## Y2Ru2BeB3 [Pc]
r2SCAN meta-GGA results
contribution of boron p states to the DOS at the Fermi energy: 0.129 per eV per atom of any kind

## Pt$_{2}$CaP$_{2}$ [#139]
r2SCAN+rVV10 results
enthalpy of formation: -0.82 eV atom⁻¹